Calculated properties

We ran ωB97M-V/SMD//B3LYP-D4 with no outer waters on [CeF4(H2O)4](aq) (spin singlet, dodecahedral coordination) and found that its HOMO energy is -11.974 eV, its E(LUMO) (may correspond to a diffuse state) is -1.209 eV, its ΔG_solv (implicit solvent) is -171.0 kJ mol⁻¹ and its electric dipole moment is 5.56 D.

We ran ωB97M-V/SMD//B3LYP-D4 with no outer waters on Ga(C3H2O4)2(H2O)2⁻ (aq) (octahedral, singlet, ligand bound by 4 carboxyl O; ligand, in any protonation state: malonate) and found that its HOMO energy is -9.980 eV, its E(LUMO) (may correspond to a diffuse state) is 0.630 eV, its ΔG_solv (implicit solvent) is -374.4 kJ mol⁻¹ and its dipole moment (origin at the center of mass) is 15.39 D.

When the [Ga(C7H3NO4)(H2O)3]⁺ cation in water (octahedral, singlet, ligand bound by 2 carboxyl O and 1 ring N; ligand, in any protonation state: dipicolinate) is calculated with ωB97M-V/SMD//B3LYP-D4 with no outer waters, the HOMO energy is -10.423 eV, the E(LUMO) (may correspond to a diffuse state) is -0.214 eV, the ΔG_solv (implicit solvent) is -441.6 kJ mol⁻¹ and the dipole moment (origin at the center of mass) is 11.41 D.

When PbF3⁻ (aq) (trigonal pyramidal, S = 0) is calculated with ωB97M-V/SMD//B3LYP-D4 with no outer waters, the HOMO energy is -9.953 eV, the E(LUMO) (may correspond to a diffuse state) is 1.180 eV, the ΔG_solv (implicit solvent) is -309.3 kJ mol⁻¹ and the dipole moment (origin at the center of mass) is 11.33 D.

We ran ωB97M-V/SMD//B3LYP-D4 with no outer waters on [Ni(C3H4N2)(H2O)5]²⁺(aq) (octahedral, triplet, ligand bound by 1 ring N, protonated at ring N; ligand, in any protonation state: pyrazole) and found that its HOMO energy is -9.819 eV, its E(LUMO) (may correspond to a diffuse state) is 0.371 eV, its ΔG_solv (implicit solvent) is -855.2 kJ mol⁻¹ and its dipole moment (origin at the center of mass) is 11.96 D.

We ran ωB97M-V/SMD//B3LYP-D4 with no outer waters on [Zr(OH)4(H2O)2](aq) (distorted coordination octahedron, total spin 0) and found that its HOMO energy is -10.620 eV, its E(LUMO) (may correspond to a diffuse state) is 0.563 eV, its ΔG_solv (implicit solvent) is -176.8 kJ mol⁻¹ and its electric dipole moment is 12.21 D.

When [SnCl(OH)(H2O)2](aq) (disphenoidal geometry, multiplicity 1) is calculated with ωB97M-V/SMD//B3LYP-D4 with no outer waters, the HOMO energy is -8.974 eV, the E(LUMO) (may correspond to a diffuse state) is 0.716 eV, the ΔG_solv (implicit solvent) is -111.3 kJ mol⁻¹ and the electric dipole moment is 8.83 D.

When VCl6⁻ (aq) (octahedral, S = 0) is calculated with ωB97M-V/SMD//B3LYP-D4 with no outer waters, the HOMO energy is -10.166 eV, the E(LUMO) (may correspond to a diffuse state) is -3.070 eV, the ΔG_solv (implicit solvent) is -164.5 kJ mol⁻¹ and the dipole moment (origin at the center of mass) is 0.01 D.

When the [Cu(C7H5O2)(H2O)5]⁺ cation in water (octahedral, doublet, ligand bound by 1 carboxyl O; ligand, in any protonation state: benzoate) is calculated with ωB97M-V/SMD//B3LYP-D4 with no outer waters, the HOMO energy is -9.546 eV, the E(LUMO) (may correspond to a diffuse state) is -0.725 eV, the ΔG_solv (implicit solvent) is -313.3 kJ mol⁻¹ and the dipole moment (origin at the center of mass) is 13.14 D.

When Sn(OH)5(H2O)⁻ (aq) (octahedral, S = 0) is calculated with ωB97M-V/SMD//B3LYP-D4 with no outer waters, the HOMO energy is -10.276 eV, the E(LUMO) (may correspond to a diffuse state) is 0.428 eV, the ΔG_solv (implicit solvent) is -350.1 kJ mol⁻¹ and the dipole moment (origin at the center of mass) is 8.03 D.

We ran ωB97M-V/SMD//B3LYP-D4 with no outer waters on MoCl2(OH)3(H2O)⁻ (aq) (distorted octahedral, triplet) and found that its HOMO energy is -8.244 eV, its E(LUMO) (may correspond to a diffuse state) is 0.525 eV, its ΔG_solv (implicit solvent) is -273.2 kJ mol⁻¹ and its dipole moment (origin at the center of mass) is 6.30 D.

We ran ωB97M-V/SMD//B3LYP-D4 with no outer waters on aqueous [Ni(C6H5O2)(H2O)4]⁺ (octahedral, triplet, ligand bound by 1 phenolic O and 1 phenolic OH, protonated at coordinated phenolic O; ligand, in any protonation state: catecholate) and found that its HOMO energy is -7.779 eV, its E(LUMO) (may correspond to a diffuse state) is 0.488 eV, its ΔG_solv (implicit solvent) is -339.6 kJ mol⁻¹ and its dipole moment (origin at the center of mass) is 13.34 D.